Simulation summary

DD-PBE0 on HSE06 geometries run on baddeleyite-type hafnium oxide, Sr_Hf-Ta_Hf, charge -2, spin 1/2, about C1 symmetry, nucleus: Sr with 7 O at 2.28 to 2.47 Å, part of the defect, 3.32 Å from the atom with the most spin finished: nuclear quadrupole coupling constant of ⁸⁷Sr = 41.1 MHz, integrated spin magnetization in the atom's Voronoi volume = 0.001 electrons
PBEsol run on 4H-SiC(0001) slab with one OH adsorbed on every first-layer Si atom, band of the bend of OH bonded to Hf and Si (2 modes per cell) at the reacting site after the step O-H* + HfCl4 → O-HfCl3* + HCl, simulation cell of 1.0 nm² (remark: an idealized termination; the product may have lower forms) finished: harmonic vibrational frequency (intensity-weighted average) = 1089 cm-1
r²SCAN run on low-density amorphous structure of InGaZnO4 at 5.53 grams per cubic centimetre, O atom (bonded to 2 Ga and 1 Zn; 2.85 Å from the defect) at interstitial H (charge +1; as a hydroxyl; nearest metals Zn at 2.4 Å, Ga at 2.7 Å, Zn at 2.8 Å, Ga at 2.8 Å and Zn at 2.9 Å) (remark: not checked against measurements; a learned potential made the glass; without the cell's charged background, about 0.2 eV higher per unit of positive charge; with the core hole its sign may differ) finished: O 1s binding energy shift in the initial-state approximation, relative to the O mean in the pristine film = 0.39 eV, O 1s binding energy shift in the initial-state approximation, relative to the same atom without the defect = 0.08 eV
r²SCAN run on YAG (Y3Al5O12) (space group Ia-3d), Bi on Al's site, on the 16a site with 6 O neighbours at a mean 1.92 Å finished: number of singly occupied orbitals in the +2 charge state = 0.0, number of singly occupied orbitals in the +1 charge state = 1, number of singly occupied orbitals in the 0 charge state = 0.0, μ_Bi in the PAW sphere at defect charge state q = +1 = 0.17 Bohr magnetons
r²SCAN run on interstitial hydrogen in amorphous tin zinc oxide (Sn:Zn = 2:1) (remark: a learned potential made the glass; not checked against measurements; some of its traps are shallow in r2SCAN, and may ionise in a larger cell) finished: between-site standard deviation of EOH − E_hydride (charge state -1, OH adjacent to two trapped electrons) = 0.57 eV
RPBE on rescaled r2SCAN geometries run on N2TaTi (space group I4_1/amd), bound H–vacancy pair, with the vacancy on the Ta site, (remark: not checked against measurements; the real crystal is probably full of vacancies, unlike this ideal one; the lone vacancy reconstructs, with one Ti atom moved from its own site to a site of Ta) finished: log10 of the vacancy concentration per host atom required to trap 50% of the H at 100 °C = -17.6, log10 of the vacancy concentration per host atom required to trap 50% of the H at 400 °C = -10.0, log10 of the vacancy concentration per host atom required to trap 50% of the H at 800 °C = -6.5
RPBE ΔSCF on r2SCAN+rVV10 geometries run on clean (100)-oriented TiN surface, F atom (bonded to C) of intact adsorbed CF, at a coverage of 0.86/nm² (remark: not checked against measurements; at best metastable, as a reacted form is lower) finished: F 1s BE shift (after adding the work function of the surface without adsorbates, reference: F attached to H in HF vapor) = -6.20 eV
r2SCAN molecular dynamics run on Si2N2O, recoiling Si atom, sinoite structure, axes c < b < a, bonded to 3 N and 1 O, 200-atom cell at 0 K, kicked along [-0.25 0.69 1], 46° from pointing at a bonded neighbour, on a line that passes 0.5 Å from the O atom 3.3 Å ahead (remark: this method missed its lab check in oxides) finished: displacement threshold Td for residual damage of any type = 44.8 eV, displacement threshold Td for generating any Frenkel pair = 44.8 eV